Calculated properties

According to r2SCAN+U, V2NiPbO8 (C2/m) has a formation energy of -1.8 eV per atom.

According to r2SCAN, K2BiPaO6 (F-43m) has a volume of 16 Å³ per atom.

At the r2SCAN+rVV10 level, Th3N3BrF2 (R-3m) shows a formation energy of -2.8 eV per atom.

At the vdW-DF3-opt2 level, Tl2Ge5S6 (P2_1) shows a calculated excess of a free layer's least direct gap over its band gap of 0.00 eV, a depth of a free layer's highest filled level below the vacuum's of 4.00 eV, a step in the vacuum level across a free layer of 0.00 eV, a calculated excess of a free layer's band gap over the crystal's of 0.29 eV and a net moment of a free layer of 0 μB per nm².